Calculated properties

When Pb2TiO6 (P42/mnm, no. 136) is calculated with r²SCAN, the shear modulus of elasticity is 71 GPa and the E is 187 GPa.

When CaHgPb (P63mc, no. 186) is calculated with r²SCAN, the ΔH_f is -0.52 eV atom⁻¹.

We ran r2SCAN+rVV10, harmonic on RbTlSe2 (I4/mcm) (element: Rb) and found that its r2SCAN frequency of the lowest optical mode at Γ (negative values denote imaginary frequencies) is 42 cm⁻¹, its maximum Γ-point phonon frequency ω_max (r²SCAN, no non-analytic term correction) is 196 cm⁻¹, its softest cell-doubling zone-boundary phonon in r2SCAN (imaginary frequencies given as negative) is 28 cm⁻¹, its softest unstable phonon frequency calculated with the r2SCAN functional (negative, or 0 if there is none) is 0 cm⁻¹, its phonon cutoff frequency from r2SCAN is 196 cm⁻¹ and its mean phonon wavenumber at the r²SCAN level is 101 cm⁻¹.

When Mn2OSe (P-4m2, no. 115) is calculated with r²SCAN, the max. atomic moment is 3.77 μB, the magnetisation μ_0M is 0.00 T and the magnetic energy difference ΔE = E_other − E_FM (lowest-energy other order) is -315.3 meV per magnetic atom.

When Be2Fe(PO4)2 (P-4) is calculated with r2SCAN+U, the ΔH_f is -2.54 eV atom⁻¹.

We ran r2SCAN, harmonic on perovskite Na2TiTeO6 and found that its r2SCAN frequency of the lowest optical mode at Γ (negative values denote imaginary frequencies) is 117 cm⁻¹, its maximum Γ-point phonon frequency ω_max (r²SCAN, no non-analytic term correction) is 852 cm⁻¹, its softest cell-doubling zone-boundary phonon in r2SCAN (imaginary frequencies given as negative) is 86 cm⁻¹, its softest unstable phonon frequency calculated with the r2SCAN functional (negative, or 0 if there is none) is 0 cm⁻¹, its phonon cutoff frequency from r2SCAN is 864 cm⁻¹ and its mean phonon wavenumber at the r²SCAN level is 355 cm⁻¹.

When CuPN2 (I-42d, no. 122) is calculated with HSEsol, the magnetic moment is 0.00 μB/atom.

When SrRu2B2 (Fddd, no. 70) is calculated with PBE, the magnetic moment is 0.00 μB/atom.